## the third intermediate in the aqueous cleavage of the Ta-O bond of TaO(OH)2-OTaO(OH)2 (a cluster model of Ta2O5) by H3PO4, 6 further explicit waters, etchant at 1 mol/L, a path on which the metal first binds the new group; at this point: with the bond whole and a new group other than water on the metal
B3LYP-D4/C-PCM results
tantalum–oxygen separation along the bond to the leaving group: 2.330 Å